First-principles data

formula; space group; theory; result
t-lithium manganese(III) oxide; -; r2SCAN; "spin polarisation of a current along its best direction 0.0 %; largest altermagnetic splitting 0.00 eV; mean altermagnetic splitting 0.000 eV; lead of the best altermagnetic order over the best other -0.4 meV per magnetic atom"
Li2MnCl4; C2/m; r2SCAN; "density 2.46 g/cm³; energy above competing phases 27 meV/atom; cohesive energy 3.51 eV/atom"
CaSiB₃; #65; r2SCAN; "shear modulus 82 GPa; Young's modulus 201 GPa"
NbTiFe₅O₁₂; #146; r2SCAN+rVV10; net magnetic moment 0.26 μB per atom
Mn₄Cu₂Ba₃S₈; #12; a study of an altermagnet's splitting in HSE06 (with r2SCAN's k-mesh correction); mean altermagnetic splitting in HSE06 0.036 eV
Mg4Au2P3; R-3m; r2SCAN; width of the middle 80% of the filled Au d states 1.32 eV
Pd₃Rh₅P₄; #215; r2SCAN; "density 9.23 g/cm³; energy above competing phases 20 meV/atom; cohesive energy 5.12 eV/atom; states at Fermi level 0.29 per eV per atom"
PtLaSi; #109; PBE; "density 8.96 g/cm³; cohesive energy 5.92 eV/atom; states at Fermi level 0.66 per eV per atom"